First-principles data

Ag1 Ba2 Pb2 Zn1 (space group #12) by r2SCAN meta-GGA (remark: doubtful: it includes the strain energy of another functional's geometry) => energy of mixing ΔE_mix (reference states: BaZnPb and BaAgPb, both in space group P63/mmc) -16.42 meV/atom
Ag1 Ba4 Pb4 Zn3 (space group #44) by r2SCAN meta-GGA (remark: doubtful: it includes the strain energy of another functional's geometry) => energy of mixing ΔE_mix (reference states: BaZnPb and BaAgPb, both in space group P63/mmc) -12.34 meV/atom